[r²SCAN+rVV10] Si2N2O (amorphous), reaction Si-N + NH3 → Si-NH2 + H-N of one molecule with one Si-N bond, after reaction at a single typical 1.75 Å bond, target Si originally 4-fold coordinated by N, leaving N 3-fold by Si at 90° and 151° to the bond (remark: a learned potential made the glass): distance from the attacked Si to the leaving N = 2.89 Å, distance from the attacked Si to the molecule's N = 1.67 Å, distance from the molecule's N to the transferred H = 2.43 Å, distance from the leaving N to the transferred H = 1.02 Å
[r²SCAN+rVV10] amorphous Si52N56H16 (a model of Si-rich SiN:H at 13 at.% H concentration), reaction Si-N + NH3 → Si-NH2 + H-N of one molecule with one Si-N bond, after reaction at a single typical 1.75 Å bond, target Si originally 4-fold coordinated by N, leaving N 3-fold by Si at 118° and 127° to the bond (remark: the glass is a bond-switching model; the attacked bond doesn't fully break): distance from the attacked Si to the leaving N = 1.94 Å, distance from the attacked Si to the molecule's N = 1.75 Å, distance from the molecule's N to the transferred H = 3.33 Å, distance from the leaving N to the transferred H = 1.03 Å
[r²SCAN+rVV10] Si3N4 (amorphous), reaction Si-N + HF → Si-F + H-N of one molecule with one Si-N bond, initial state with the molecule next to one 1.66 Å bond chosen for a low-lying saddle point, target Si bound to 4 N, departing N bound to 3 Si at 113° and 121° from the bond (remark: a learned potential made the glass): distance from the attacked Si to the leaving N = 1.66 Å, distance from the attacked Si to the molecule's F = 2.31 Å, distance from the molecule's F to the transferred H = 0.98 Å, distance from the leaving N to the transferred H = 2.41 Å
[r²SCAN+rVV10] amorphous SiBCN with 8% H (modelled as Si28B24N54C8H10), reaction Si-N + NH3 → Si-NH2 + H-N of one molecule with one Si-N bond, at one 1.67 Å bond picked as typical, with the attacked Si bonded to 3 N and 1 C, and the leaving N to 3 Si at angles of 124° and 140° to the bond, in the product (remark: the glass is a bond-switching model; other bonds change too; the attacked bond doesn't fully break): distance from the attacked Si to the leaving N = 1.76 Å, distance from the attacked Si to the molecule's N = 1.73 Å, distance from the molecule's N to the transferred H = 2.78 Å, distance from the leaving N to the transferred H = 1.05 Å
[r²SCAN+rVV10] hydrogenated amorphous silicon carbon nitride (SiCN:H) with 21 at.% H (model composition Si46N32C26H28), reaction Si-N + H2O → Si-OH + H-N of one molecule with one Si-N bond, at one 1.79 Å bond picked as typical, with the attacked Si bonded to 3 N and 1 C, and the leaving N to 3 Si at angles of 116° and 120° to the bond, with the molecule beside it, before it reacts (remark: the glass is a bond-switching model): distance from the attacked Si to the leaving N = 1.79 Å, distance from the attacked Si to the molecule's O = 3.70 Å, distance from the molecule's O to the transferred H = 0.99 Å, distance from the leaving N to the transferred H = 4.06 Å
[r²SCAN+rVV10] hydrogenated amorphous silicon carbonitride (SiCN:H) with 39% H (modelled as Si36N22C28H54), reaction Si-N + CH3OH → Si-OCH3 + H-N of one molecule with one Si-N bond, at one 1.77 Å bond picked for a low transition state, with the attacked Si bonded to 2 N and 2 C, and the leaving N to 1 H and 2 Si at angles of 116° and 118° to the bond, with the molecule beside it, before it reacts (remark: the glass is a bond-switching model): distance from the attacked Si to the leaving N = 1.78 Å, distance from the attacked Si to the molecule's O = 4.04 Å, distance from the molecule's O to the transferred H = 0.98 Å, distance from the leaving N to the transferred H = 2.07 Å
[r²SCAN+rVV10] amorphous Hf2Si2O5N2, reaction Si-N + H2O → Si-OH + H-N of one molecule with one Si-N bond, at one 1.69 Å bond picked for a low transition state, with the attacked Si bonded to 3 O and 1 N, and the leaving N to 1 Si and 3 Hf at angles of 95°, 97° and 138° to the bond, with the molecule beside it, before it reacts (remark: a learned potential made the glass; other bonds change too): distance from the attacked Si to the leaving N = 1.68 Å, distance from the attacked Si to the molecule's O = 2.94 Å, distance from the molecule's O to the transferred H = 0.97 Å, distance from the leaving N to the transferred H = 3.80 Å
[r²SCAN+rVV10] SiN:H (amorphous, H content 20 at.%, model Si44N62H26), reaction Si-N + NH3 → Si-NH2 + H-N of one molecule with one Si-N bond, at one 1.78 Å bond picked for a low transition state, with the attacked Si bonded to 1 H and 3 N, and the leaving N to 3 Si at angles of 107° and 120° to the bond, in the product (remark: the glass is a bond-switching model): distance from the attacked Si to the leaving N = 3.34 Å, distance from the attacked Si to the molecule's N = 1.73 Å, distance from the molecule's N to the transferred H = 2.48 Å, distance from the leaving N to the transferred H = 1.01 Å
[r²SCAN+rVV10] amorphous Si4O5N2, reaction Si-N + NH3 → Si-NH2 + H-N of one molecule with one Si-N bond, at one 1.76 Å bond picked as typical, with the attacked Si bonded to 3 O and 1 N, and the leaving N to 3 Si at angles of 111° and 119° to the bond, with the molecule beside it, before it reacts (remark: a learned potential made the glass): distance from the attacked Si to the leaving N = 1.76 Å, distance from the attacked Si to the molecule's N = 3.69 Å, distance from the molecule's N to the transferred H = 1.02 Å, distance from the leaving N to the transferred H = 2.77 Å
[r²SCAN+rVV10] a-SiOCN containing 11 at.% H (Si40O40N18C10H14 cell), reaction Si-N + H2O → Si-OH + H-N of one molecule with one Si-N bond, at one 1.72 Å bond picked as typical, with the attacked Si bonded to 2 O and 2 N, and the leaving N to 3 Si at angles of 122° and 127° to the bond, in the product (remark: the glass is a bond-switching model; the attacked bond doesn't fully break): distance from the attacked Si to the leaving N = 1.92 Å, distance from the attacked Si to the molecule's O = 1.76 Å, distance from the molecule's O to the transferred H = 1.99 Å, distance from the leaving N to the transferred H = 1.03 Å